{"formula": "gaseous In(NMe2)3", "xc": "r²SCAN+rVV10", "dimerization energy per dimer, negative if bound [eV]": -2.11}
{"formula": "gaseous Ga(CH3)3", "xc": "rev-vdW-DF2//r²SCAN+rVV10", "remark": "only r2SCAN+rVV10 has a lab check's verdict", "dimerization energy per dimer, negative if bound [eV]": -0.25}